MgZr₂O₅ [#63]
functional: SevenNet-0+D3(BJ) (machine-learned potential)
ΔH_f: -3.22 eV/atom